Calculated properties

According to vdW-DF-cx, the (010) Hf3PTe3 surface [No. 11] (9.6 Å thick film) has a work function Φ of 4.2 eV.
At the rMS-RPBEl level, the (11-20) SrZrPI surface [No. 160] (6.0 Å thick film) shows a work function Φ of 2.2 eV.
According to SG4, the (001) intermetallic Nb3WMo2 surface [No. 74] (6.8 Å thick film) has a work function Φ of 4.6 eV.
According to HSEsol, the (11-20) intermetallic Co3PtNi2 surface [No. 156] (5.1 Å thick film) (remark: doubtful: the run may have ended in a false, metastable or unconverged electronic or spin state) has a work function Φ of 4.4 eV.
At the r2SCAN+rVV10 level, the (10-10) surface of LaRh2NiGa4 [R-3m] (6.0 Å film) shows a work function Φ of 4.1 eV.
According to HSEsol, the (100) divanadium trioxide surface [No. 12] (9.9 Å thick film) has a work function Φ of 5.1 eV. As measured, V2O3 (R-3c) has a work function of 4.9 eV (photoemission spectroscopy).
At the PBEsol level, the (100) LiCe2O3H surface [No. 71] (3.4 Å thick film) shows a work function Φ of 2.1 eV.
At the vdW-DF3-opt1 level, a slab model of the (100) surface of intermetallic ScHf2Zn9 (approximately 8 Å thick, indexed in the unit cell of the ordered structure) shows a work function Φ of 4.3 eV.
According to r2SCAN, the (101) intermetallic Nb8Ru surface [No. 139] (9.2 Å thick film) has a work function Φ of 3.7 eV.
According to PBEsol, the (100) surface of Mo5Ag [P2/m] (10.7 Å film) has a work function Φ of 4.0 eV.
According to mBEEF, a (001) slab of iridium bismuth phosphide (IrBiP) [No. 14] (5.9 Å thick film) has a work function Φ of 4.7 eV.
According to HSE06, a slab model of the (100) surface of gold copper silicide (Au2Cu8Si) (thickness: approx. 13 Å, indexing: ordered cell, substitution: Ag for outermost Au) has a work function Φ of 4.1 eV.
According to r2SCAN-L, the (100) surface of Hf2PdSi2 [C2/m] (13.4 Å film) has a work function Φ of 4.1 eV.
According to r2SCAN+D3(BJ), the (010) Sc4CP2 surface [No. 55] (10.3 Å thick film) has a work function Φ of 2.8 eV.
According to r2SCAN, a (001) slab of calcium nickel germanide (CaNi4Ge6) [No. 121] (4.4 Å thick film) has a work function Φ of 4.5 eV.
According to LDA, the (11-20) Ti4C3Bi surface [No. 166] (4.7 Å thick film) has a work function Φ of 3.8 eV.